First-principles data

| formula | symmetry | method | remark | result |
|---|---|---|---|---|
| Hg3AuO2Br | Cc | HSE | - | calculated lowest direct bandgap 1.93 eV |
| LaLu3S6 | P21/m | HSE | - | calculated lowest direct bandgap 1.78 eV |
| cubic Sr2NiPoO6 | Fm-3m, no. 225 | HSE | - | calculated lowest direct bandgap 1.14 eV; crystal density 6.78 g/cm3 |
| orthorhombic Rb2CuTaSe4 | Fddd, no. 70 | GGA-PBE | - | calculated lowest direct bandgap 1.91 eV |
| rhombohedral TlSmS2 | R-3m, no. 166 | HSE | 4f levels left out | calculated lowest direct bandgap 3.04 eV |
| AgCuB2Se4 | I-4 | HSE | - | calculated lowest direct bandgap 2.65 eV |
| orthorhombic Rb2Pt3Se4 | Fmmm, no. 69 | HSEsol | - | calculated lowest direct bandgap 2.11 eV; crystal density 7.30 g/cm3; decomposition energy ΔEd (compound minus competing phases) -17 meV atom⁻¹ |
| orthorhombic Tl2Mn3Se4 | C222, no. 21 | HSE | - | calculated lowest direct bandgap 2.36 eV |
| Sc2CF2 | Pmmn | HSE | - | calculated lowest direct bandgap 1.67 eV |
| cubic rubidium hexabromostannate | - | HSE | - | calculated lowest direct bandgap 2.23 eV; calculated band gap with SOC 2.12 eV |
| trigonal RbCu3O2 | P-3m1, no. 164 | HSE | - | calculated lowest direct bandgap 2.82 eV |
| calcite-type chromium borate | - | HSE | - | calculated lowest direct bandgap 4.64 eV |
| monoclinic Na2ZnGeO4 | Pc, no. 7 | HSE | - | calculated lowest direct bandgap 4.62 eV |
| orthorhombic Ba2AsCl | Pnma, no. 62 | HSE | - | calculated lowest direct bandgap 1.68 eV |
| NbNiGa | F-43m | HSE | - | calculated lowest direct bandgap 0.21 eV |
| triclinic TlAlSi2Te5 | P1, no. 1 | HSE | - | calculated lowest direct bandgap 1.36 eV |